First-principles data

With r2SCAN meta-GGA, we obtain for W4Mo [Fmmm] (+1.6% uniaxial strain along [010]) a volume of 16 Å³/atom. Calculations on Cd4Te3Se [Amm2] with BEEF-vdW yield a theoretical minimum vertical band gap of 0.434 eV. With DFT-LDA, we obtain for uzonite (tetraarsenic pentasulfide) a theoretical minimum vertical band gap of 1.802 eV. Calculations on B20 RuGe [P213] (-3% uniaxial strain along [001]) with PET-OMat-S (machine-learned potential) (remark: without LO-TO splitting) yield a maximum zone-center phonon frequency (no LO-TO splitting) of 292 cm-1.